HSE06 run on CrRu3 (space group Pmmn), (001) surface, 4.6 Å film finished: density of states within about 0.2 eV of the Fermi level = 0.910 states/eV per atom
HSEsol run on Ca₄RhAg₃(101̄0) slab (space group R3̄m), 4.4 Å thin film (remark: doubtful) finished: density of states within about 0.2 eV of the Fermi level = 0.473 states/eV per atom
vdW-DF2 run on TiNb (space group I4/mmm), (110) surface, 4.9 Å film finished: density of states within about 0.2 eV of the Fermi level = 1.366 states/eV per atom
OFR2 run on C49 titanium disilicide (space group Cmcm) finished: density of states within about 0.2 eV of the Fermi level = 0.259 states/eV per atom
HSE06 run on Sc3Ru3Ge2Si (space group P-62m), (10-10) surface, 17.9 Å film finished: density of states within about 0.2 eV of the Fermi level = 0.207 states/eV per atom
LDA run on AuAsTe (space group C2/m) finished: density of states within about 0.2 eV of the Fermi level = 0.306 states/eV per atom
PBEsol run on ZrIrPtZn (space group I-4m2), (100) surface, 8.2 Å film finished: density of states within about 0.2 eV of the Fermi level = 0.636 states/eV per atom
PBEsol run on La₃RhSe₂(1 0 0) slab (space group I4/mmm), 8.5 Å thin film (remark: doubtful) finished: density of states within about 0.2 eV of the Fermi level = 0.860 states/eV per atom